Simulation summary

With DFT-r2SCAN, we obtain for ZrRhSi(101) (Pnma, no. 62) a surface energy of 2.10 J/m².
Calculations on La$_{2}$MgRh$_{4}$Ge$_{3}$(001) (P$\bar{4}$m2, no. 115) with DFT-r2SCAN yield a surface energy of 1.25 J/m².
With DFT-r2SCAN, we obtain for the (100) surface of BaY4Si5O17 (P21/m) a surface energy of 1.24 J/m².
With DFT-r2SCAN, we obtain for the (001) surface of Mg2Rh3As3 (Immm) a surface energy of 0.50 J/m².
Calculations on Ni$_{5}$Si$_{2}$(011) (Cccm, no. 66) (ISPIN = 1) with DFT-r2SCAN yield a surface energy of 2.11 J/m².
Calculations on the (0001) surface of Sr7Nb6O21 (R-3) with r2SCAN+rVV10 yield a surface energy of 0.96 J/m².
Calculations on Hf$_{6}$Zr$_{3}$N(100) (Cmc2$_{1}$, no. 36) with r2SCAN+rVV10 yield a surface energy of 2.10 J/m².
With DFT-r2SCAN, we obtain for lanthanum manganite(210) (Pnma, no. 62) a surface energy of 1.28 J/m².
Calculations on the (130) surface of CaSiO3 (Imma) with DFT-r2SCAN yield a surface energy of 1.01 J/m².
Calculations on Sr$_{16}$CrSi$_{7}$O$_{32}$(111) (P1, no. 1) with DFT-r2SCAN yield a surface energy of 0.93 J/m².
Calculations on AgMg$_{2}$GaSe$_{4}$(101) (I$\bar{4}$2m, no. 121) with r2SCAN+rVV10 yield a surface energy of 0.63 J/m².
With DFT-r2SCAN, we obtain for Mn$_{8}$Ni$_{9}$Al$_{18}$Bi(11$\bar{1}$) (C2/m, no. 12) a surface energy of 1.26 J/m².
With DFT-r2SCAN, we obtain for the (101) surface of Ti4Ni4Ge7 (I4/mmm) (no spin) a surface energy of 1.51 J/m².
Calculations on cerium(III) vanadium(III) oxide(001) (Pnma, no. 62) with DFT-r2SCAN yield a surface energy of 1.40 J/m².
With RPBE, we obtain for Pd$_{2}$AgAu(0001) (R3m, no. 160) a surface energy of 0.60 J/m².
With r2SCAN+U, we obtain for manganese metasilicate(110) (P2$_{1}$/c, no. 14) a surface energy of 0.84 J/m².
With r2SCAN+rVV10, we obtain for cristobalite-like germanium diselenide(100) (I$\bar{4}$2d, no. 122) a surface energy of 0.49 J/m².
Calculations on strontium selenate(101) (I4$_{1}$/a, no. 88) with DFT-r2SCAN yield a surface energy of 0.63 J/m².
Calculations on Sr$_{3}$Nb$_{2}$O$_{8}$(10$\bar{1}$1) (R$\bar{3}$m, no. 166) with DFT-r2SCAN yield a surface energy of 0.63 J/m².
Calculations on Bi$_{3}$TeS$_{6}$(20$\bar{1}$) (P2$_{1}$/m, no. 11) with DFT (LDA) yield a surface energy of 0.28 J/m².
Calculations on Zr$_{3}$InS(131) (Cmcm, no. 63) with r2SCAN+rVV10 yield a surface energy of 1.66 J/m².
Calculations on Nb$_{3}$Ni$_{3}$Ga$_{2}$(112) (Cmcm, no. 63) (ISPIN = 1) with DFT-r2SCAN yield a surface energy of 2.20 J/m².
Calculations on bismuth diselenide(10$\bar{1}$7) (R$\bar{3}$m, no. 166) with r2SCAN+D4 yield a surface energy of 0.12 J/m².
Calculations on the (100) surface of Zn2FeV3O11 (P-1) with DFT-r2SCAN yield a surface energy of 0.59 J/m².
Calculations on Hf$_{3}$OsCu$_{2}$(001) (P4/mmm, no. 123) with DFT-r2SCAN yield a surface energy of 2.02 J/m².
Calculations on NaAlTe$_{2}$(110) (I4/mcm, no. 140) with r2SCAN+rVV10 (remark: may be polar) yield a surface energy of 0.79 J/m².
Calculations on SrGaSiH(01$\bar{1}$2) (P3m1, no. 156) with DFT-r2SCAN (remark: may be polar) yield a surface energy of 0.93 J/m².
Calculations on Y$_{5}$Pb$_{4}$(110) (Cmce, no. 64) with DFT-r2SCAN yield a surface energy of 1.07 J/m².
With DFT-r2SCAN, we obtain for the (001) surface of Nb3Be2B4 (C2/m) a surface energy of 2.82 J/m².
With DFT-r2SCAN, we obtain for YNi$_{4}$Ge$_{2}$(310) (P4$_{2}$/mnm, no. 136) (ISPIN = 1) a surface energy of 1.69 J/m².
With DFT-r2SCAN, we obtain for YRhO$_{3}$(100) (Pnma, no. 62) a surface energy of 1.83 J/m².
Calculations on BaAg$_{2}$SiTe$_{4}$(011) (I222, no. 23) with DFT-r2SCAN (remark: perhaps lowered by a distortion) yield a surface energy of 0.33 J/m².